Simulation summary

Formula  Symmetry  System  Theory  DOS within ~0.4 eV of E_F [states/eV per atom]
Zr2Pd4ZnAl  P-3m1, no. 164  neutral Al vacancy defect, 72-atom supercell  GGA-PBEsol  0.579
CsCl-type IrAl  -  -  r²SCAN  0.335